Computed values

Ra6Zr2Ti3SnO18 (space group P-3m1, no. 164) by HSE → heat of formation -3.01 eV/atom
Ba3HfTi2O9 (space group P-3m1) by r²SCAN → heat of formation -3.48 eV/atom